## Pd2Ni2AuIn5 (Pm), +1% biaxial strain in the (001) plane
PBEsol results
mean in-plane stress σ∥ (positive = tensile): 1.490 GPa

## NaCu3F7 (C2/c), -4.5% biaxial strain in the (010) plane, other dimensions held
PBE results
remark: doubtful
mean in-plane stress σ∥ (positive = tensile): -8.937 GPa

## MgYAuPb (F-43m), +2% biaxial strain in the (001) plane
PBE results
mean in-plane stress σ∥ (positive = tensile): 1.546 GPa

## ordered MoS0.5Te1.5 (P3m1), +2% biaxial strain in the (0001) plane
rev-vdW-DF2 results
mean in-plane stress σ∥ (positive = tensile): 3.046 GPa

## GaAlSb2 (Cm), +2.4% biaxial strain in the (001) plane, other dimensions held
LDA results
mean in-plane stress σ∥ (positive = tensile): 2.813 GPa

## AgAl3 (P4/mmm), -2% biaxial strain in the (001) plane
PBE results
mean in-plane stress σ∥ (positive = tensile): -4.104 GPa

## Ba3ZrTi2O9 (P4/mmm), -3% biaxial strain in the (100) plane
PBEsol results
mean in-plane stress σ∥ (positive = tensile): -12.74 GPa

## CdSnO3 (R32), +3% biaxial strain in the (11-20) plane
PBE results
mean in-plane stress σ∥ (positive = tensile): 4.917 GPa

## anti-CdCl2-type Cs2O, -3.6% biaxial strain in the (0001) plane
PBEsol results
mean in-plane stress σ∥ (positive = tensile): -1.225 GPa

## Pb2ZrSnO6 (Amm2), +2% biaxial strain in the (001) plane
PBEsol results
mean in-plane stress σ∥ (positive = tensile): 4.767 GPa

## AgCuS (Cmcm), +1.5% biaxial strain in the (100) plane
PBEsol results
remark: doubtful
mean in-plane stress σ∥ (positive = tensile): 0.917 GPa

## PtBi2 (P31m), -3% biaxial strain in the (0001) plane
LDA results
mean in-plane stress σ∥ (positive = tensile): -3.807 GPa

## HfWO4 (Pc), -2.25% biaxial strain in the (100) plane, other dimensions held
MACE-MPA-0 (machine-learned potential) results
mean in-plane stress σ∥ (positive = tensile): -9.037 GPa

## Ba2SrCaTi4O12 (I4/mmm), -3% biaxial strain in the (110) plane
PBEsol results
mean in-plane stress σ∥ (positive = tensile): -12.62 GPa

## HfWO5 (Pm), +3% biaxial strain in the (100) plane
PBE results
mean in-plane stress σ∥ (positive = tensile): 5.585 GPa

## ordered W0.5Mo0.5Te2 (P-6m2), +4.5% biaxial strain in the (0001) plane, other dimensions held
rev-vdW-DF2 results
mean in-plane stress σ∥ (positive = tensile): 5.951 GPa

## Ba2Cu2PSb (P-6m2), +1% biaxial strain in the (0001) plane
PBEsol results
mean in-plane stress σ∥ (positive = tensile): 1.067 GPa

## Si2N2O (Cmc2_1), +2% biaxial strain in the (001) plane
PBEsol results
mean in-plane stress σ∥ (positive = tensile): 7.043 GPa

## Ag2CuSn (P2_1/m), +2.4% biaxial strain in the (001) plane, other dimensions held
PBE results
mean in-plane stress σ∥ (positive = tensile): 3.799 GPa

## FeAsS (P2_1/c), -3% biaxial strain in the (100) plane
LDA results
mean in-plane stress σ∥ (positive = tensile): -15.95 GPa

## cubic Laves phase Au2Pb, +2.4% biaxial strain in the (110) plane
SCAN results
mean in-plane stress σ∥ (positive = tensile): 2.075 GPa

## YbScSi2 (Amm2), +1.5% biaxial strain in the (100) plane
PBE results
mean in-plane stress σ∥ (positive = tensile): 2.237 GPa

## BaPbZr2O6 (Pmm2), +3% biaxial strain in the (001) plane, other dimensions held
r2SCAN results
mean in-plane stress σ∥ (positive = tensile): 9.077 GPa

## MgHf2O5 (Cmcm), +1% biaxial strain in the (010) plane, other dimensions held
PBEsol results
mean in-plane stress σ∥ (positive = tensile): 3.467 GPa